Calculated properties

Q: What does TASK give for Ag$_2$MgSiO$_4$ (No. 82) (under 8 GPa pressure) (remark: doubtful)?
A: The direction-averaged hole mass m$_h$ (harmonic mean) is 2.500 m_0.

Q: What does DFT-HSE06 give for CrV$_3$P$_4$ (No. 6) (biaxial ε$_∥$ = -2%, (001) plane)?
A: The theoretical band gap is 0.00 eV.

Q: What does DFT-PBEsol give for ZrTi$_3$Ge$_2$ (No. 42) (+1.6% uniaxial deformation along [100])?
A: The near-Fermi-level density of states (DOS, window half-width ≈ 0.2 eV) is 0.667 states/eV per atom, the strain energy is 2.749 meV/atom and the uniaxial normal stress (compression negative) is 3.075 GPa.

Q: What does DFT-r2SCAN give for double perovskite Ca$_3$WO$_6$?
A: The median photon energy of the optical transitions is 8.392 eV.